Computed values

* Ti3Si [P4_2/n], partner: Zn(0001): r²SCAN adhesion work on the Zn(0001) surface (r2SCAN meta-GGA) 2.92 J/m2
* Ta3Si [P42/n], partner: Zn(0001): r²SCAN adhesion work on the Zn(0001) surface (r2SCAN meta-GGA) 2.36 J/m2, wetting ratio W_ad/2γ with Zn(0001) (r²SCAN) 3.03, r2SCAN interface energy with Zn(0001) 0.46 J/m2